Nb2Si(1 0 0) [I4/mcm], 6.1 Å thick layer by MVS -> density of states within about 0.2 eV of the Fermi energy 1.406 states/eV per atom
Ir2Si(1 1 1) [Fm-3m], 12.9 Å thick layer by PBEsol -> density of states within about 0.2 eV of the Fermi energy 0.837 states/eV per atom